Computed values

1. (11-20)-oriented hexagonal CsScS$_2$ surface [No. 194], 9.6 Å thin film: SOGGA conduction band minimum below the vacuum level 2.08 eV
2. tetragonal YRuIrSi$_2$ [No. 119], Pd replacing Ru, Pd doping level: 11.1%: HISS mean density of states in a window of roughly ±0.4 eV centred on E$_F$ 0.253 states/eV per atom
3. (010)-oriented monoclinic SnGeTe$_2$ surface [No. 8], 8.6 Å thin film: PBEsol conduction band minimum below the vacuum level 4.08 eV
4. HfTiCo2Cu2Al2 [P-4m2], neutral Al vacancy (8-fold site), 32-atom cell: PBEsol mean density of states in a window of roughly ±0.4 eV centred on E$_F$ 0.729 states/eV per atom
5. monoclinic In$_4$S$_2$Se$_3$Te [No. 6]: r²SCAN+D3(BJ) volume per atom 26.6 Å^3/atom
6. monoclinic MgSn$_3$O$_4$ [No. 12], sheet, 1 ML: r²SCAN+D3(BJ) conduction band minimum below the vacuum level 2.64 eV
7. rhombohedral SrMgSe$_2$ [No. 166], Rb replacing Sr, site fraction 1/7: PBEsol calculated maximum bandgap in the neighbourhood of the Fermi energy 2.246 eV, calculated occupied-unoccupied gap 0.000 eV
8. (10-10)-oriented hexagonal CaBi surface [No. 194], 16.8 Å thin film: LDA (remark: doubtful) mean density of states in a window of roughly ±0.2 eV centred on E$_F$ 0.363 states/eV per atom